Computed values

## LaLu3O4Bi4S8 [I4mm, tetragonal]
rev-vdW-DF2 results
mixing energy relative to LuOBiS2 and LaOBiS2 in the P4/nmm structure: 5.359 meV/atom

## LaLuO2Bi2S4 [Imma, orthorhombic]
HSE06+D3(BJ) results
remark: doubtful: it includes the strain energy of another functional's geometry
mixing energy relative to LuOBiS2 and LaOBiS2 in the P4/nmm structure: 6.614 meV/atom